First-principles data

Mg₂Zn₃SSe₄ [R3m], neutral selenium vacancy (V(Se)) (next to 4 Mg), 40-atom cell, from the pure elements; r²SCAN+D3(BJ); energy of formation: 4.33 eV